- La2Zn3Ga4Sn (C222), Lu substituting for La, 1 in 6: HSE density of states N(E) averaged over approximately E_F ± 0.4 eV 0.240 states/eV per atom
- InTi3N2 (P63/mmc), V_Ti[0] center (3-fold site), 48 atoms per supercell: HSE density of states N(E) averaged over approximately E_F ± 0.4 eV 0.377 states/eV per atom
- Ru2CaP2 (I4/mmm), K_Ca center, 1 of 5 replaced: r²SCAN+SOC density of states N(E) averaged over approximately E_F ± 0.4 eV 0.296 states/eV per atom
- MoZr4C4 (I4/m): TASK density of states N(E) averaged over approximately E_F ± 0.4 eV 0.390 states/eV per atom
- Ni5Co3 (Pmm2), V_Co[0] center (site 1 of 3), 32 atoms per supercell: r²SCAN+rVV10 density of states N(E) averaged over approximately E_F ± 0.4 eV 1.051 states/eV per atom, degree of spin polarisation around E_F -73.55 %, largest local spin magnetic moment μ_spin 2.046 Bohr magnetons
- ZnCu3Ca2Ge4 (P-4m2), Ca_i[0] center, 30 atoms per supercell: r²SCAN density of states N(E) averaged over approximately E_F ± 0.4 eV 0.290 states/eV per atom
- L21 Co2FeGe, Ga_Co center, 1 of 16 replaced: r²SCAN+rVV10 density of states N(E) averaged over approximately E_F ± 0.4 eV 0.414 states/eV per atom, degree of spin polarisation around E_F -32.85 %, net spin magnetization integrated over the cell 47.82 Bohr magnetons, largest local spin magnetic moment μ_spin 3.184 Bohr magnetons
- MnMoV2 (P4/mmm), neutral vanadium antisite on the Mn site, 32 atoms per supercell: HSE density of states N(E) averaged over approximately E_F ± 0.4 eV 0.490 states/eV per atom
- Zn4RuSc2 (P4/nmm): GGA-PBEsol density of states N(E) averaged over approximately E_F ± 0.4 eV 0.286 states/eV per atom
- FeNb4P (P4/mcc): r²SCAN density of states N(E) averaged over approximately E_F ± 0.4 eV 0.885 states/eV per atom
- Pd5Sr2P2 (P4/mmm), V_Sr[0] center (16-fold site), 36 atoms per supercell: GGA-PBEsol density of states N(E) averaged over approximately E_F ± 0.4 eV 0.431 states/eV per atom
- famatinite (Cu3SbS4): DFT-LDA density of states N(E) averaged over approximately E_F ± 0.4 eV 0.263 states/eV per atom
- ordered Zn2MgIn0.5Ga0.5 (P-1): DFT-LDA density of states N(E) averaged over approximately E_F ± 0.4 eV 0.323 states/eV per atom
- Al2CaSi2 (P63/mmc), Al_i[0] center, 30 atoms per supercell: r²SCAN+rVV10 density of states N(E) averaged over approximately E_F ± 0.4 eV 0.192 states/eV per atom
- Ti2CuAl3 (P3m1): r²SCAN+rVV10 density of states N(E) averaged over approximately E_F ± 0.4 eV 0.667 states/eV per atom
- Ti2ZrN3 (P-3m1), P_N center (site 2 of 4), 1 of 24 replaced: optPBE-vdW density of states N(E) averaged over approximately E_F ± 0.4 eV 0.403 states/eV per atom
- GaY6Te5 (C2/m), V_Y[0] center (site 1 of 2), 36 atoms per supercell: HSE density of states N(E) averaged over approximately E_F ± 0.4 eV 0.316 states/eV per atom
- BiSc4As2 (P21/m), V_Bi[0] center, 28 atoms per supercell: optB86b-vdW density of states N(E) averaged over approximately E_F ± 0.4 eV 0.760 states/eV per atom
- ZnAl (P4/mmm), Cu substituting for Zn, 1 in 16: r²SCAN+SOC density of states N(E) averaged over approximately E_F ± 0.4 eV 0.294 states/eV per atom
- Sc5P4O (I4), vanadium atom occupying a Sc lattice site (13-fold site), 1 of 15 replaced: r²SCAN density of states N(E) averaged over approximately E_F ± 0.4 eV 0.204 states/eV per atom, degree of spin polarisation around E_F 10.74 %, net spin magnetization integrated over the cell 2.447 Bohr magnetons, largest local spin magnetic moment μ_spin 2.173 Bohr magnetons
- Ta4CN (C2/m), neutral Ta vacancy (next to 1 C and 2 N), 36-atom cell: r²SCAN+D3(BJ)-ATM density of states N(E) averaged over approximately E_F ± 0.4 eV 0.302 states/eV per atom
- Al6Ni2Pt3Co (C2/m): AM05 (remark: not the ground state) density of states N(E) averaged over approximately E_F ± 0.4 eV 0.456 states/eV per atom, degree of spin polarisation around E_F -9.21 %, largest local spin magnetic moment μ_spin 0.655 Bohr magnetons
- Sn6ScCa (P4/mmm), Hf_Ca center, 1 of 4 replaced: r²SCAN (remark: doubtful) density of states N(E) averaged over approximately E_F ± 0.4 eV 0.450 states/eV per atom
- AlMn8NbHf2 (P3m1): GGA-PBEsol density of states N(E) averaged over approximately E_F ± 0.4 eV 1.220 states/eV per atom, degree of spin polarisation around E_F 2.75 %, largest local spin magnetic moment μ_spin 0.525 Bohr magnetons
- ZnTi2N MAX phase, Cr_Zn center, 1 of 8 replaced: EV93 density of states N(E) averaged over approximately E_F ± 0.4 eV 0.587 states/eV per atom, degree of spin polarisation around E_F 4.98 %, net spin magnetization integrated over the cell 2.808 Bohr magnetons, largest local spin magnetic moment μ_spin 2.982 Bohr magnetons
- ScCo2Sn (P4/mmm): HSE density of states N(E) averaged over approximately E_F ± 0.4 eV 0.285 states/eV per atom, degree of spin polarisation around E_F 3.90 %, Hill-averaged shear modulus G_H 68.47 GPa, VRH-averaged elastic modulus E 152.2 GPa, second-order elastic constant C11 205.3 GPa, second-order elastic constant C12 34.80 GPa
- NbTiSrBaO6 (F-43m): r²SCAN (remark: doubtful: the k-mesh, or the interpolation on it, may be too coarse) density of states N(E) averaged over approximately E_F ± 0.4 eV 0.197 states/eV per atom
- Nb2WMoSe8 (P-6m2), neutral F interstitial, 36-atom cell: rVV10 density of states N(E) averaged over approximately E_F ± 0.4 eV 0.288 states/eV per atom
- NiPt2Y3 (P4/mmm), Cu_Ni center, 11.1% Cu substitution: optPBE-vdW (remark: doubtful: the k-mesh, or the interpolation on it, may be too coarse) density of states N(E) averaged over approximately E_F ± 0.4 eV 0.611 states/eV per atom
- Ti8C5 (R-3m), Ga substituting for Ti (3-fold site), 1 in 16: HSE12 density of states N(E) averaged over approximately E_F ± 0.4 eV 0.286 states/eV per atom
- MgCuIn4 (I4/mcm): DFT-LDA density of states N(E) averaged over approximately E_F ± 0.4 eV 0.314 states/eV per atom
- ordered Ta0.75Nb0.25CoP (Pm): GGA-PBEsol density of states N(E) averaged over approximately E_F ± 0.4 eV 0.678 states/eV per atom, TaCoP–NbCoP mixing energy (Pnma endmembers as reference) -1.356 meV/atom